r²SCAN+rVV10 run on H-terminated Si(110) (apart from the reaction site), band of the Si-H stretch of SiH bonded to Ge and two Si (one mode per cell) at the reacting site before the step SiH2Cl2(g) → SiH2Cl* + Cl* (at two bonded surface atoms (bare Ge and bare Ge)), 1.3 nm² cell finished: mean length of the stretching bonds = 1.497 Å, Cartesian force constant between the bond's two atoms (along the bond) = 15.6 eV/Å²
GGA-PBEsol run on (0001)-oriented α-Al2O3 with a hydroxylated surface (15.3 bridging OH sites/nm²), band of the O-H stretch of OH bonded to two Al (one mode per cell) at the reacting site after the step O-H* + Hf(MeCp)2Me(OMe) → O-Hf(MeCp)2(OMe)* + CH4, 1.4 nm² cell (remark: the product may have lower forms) finished: mean length of the stretching bonds = 0.974 Å